Within r2SCAN meta-GGA, TlSc2C [No. 166] is found to have a specific surface energy of the easiest face in its most favourable termination of 0.91 J/m2 and an electron work function for the energetically most favorable surface orientation and termination of 4.56 eV.